Computed values

Within r2SCAN meta-GGA, an In atom (bonded to 6 O; 3.48 Å from the defect) at an O vacancy (charge 0; the missing O was bonded to 1 Ga and 2 Zn; nearest metals Zn at 1.5 Å, Ga at 1.7 Å, Zn at 1.9 Å, Zn at 3.2 Å and Zn at 3.5 Å) in InGaZnO4 quenched into the amorphous state at 3 K ps⁻¹ (remark: such values missed their lab check, which had only other elements; a learned potential made the glass) is found to have a quadrupole coupling C_Q of ¹¹⁵In of -358 MHz and a field-gradient asymmetry η of 0.48. Within HSE06 ΔSCF on r2SCAN+rVV10 geometries, a Hf atom (in H2HfI2N; bonded to N and 2 I, and to 2 O of the surface) of the adsorbed product of the step O-HfI3* + NH3 → O-HfI2(NH2)* + HI (earlier: HfI4 binds at O-H and loses I as HI) on (101)-oriented α-cristobalite SiO2 with a single-silanol surface concentration of 4.9 × 10¹⁴ cm⁻² (surface concentration Γ = 0.61 nm⁻²) (remark: its lab check passed, but had no case like this; its calibration, in a metal, may not carry over; the product may have lower forms; less sure for a transition metal in a compound) is found to have a core-level Hf 4f7/2 binding energy (from the vacuum level of the adsorbate-free surface, calibrated to one measured line) of 22.74 eV.